Computed values

## wurtzite ZnO (P63mc), vacancy of O next to interstitial H, charge +1, C3v symmetry
HSE06 at r2SCAN's lattice results
remark: the H fills the vacancy
average H–Zn bond length (3 bonds of the defect H, 72-site supercell, single k-point): 1.943 Å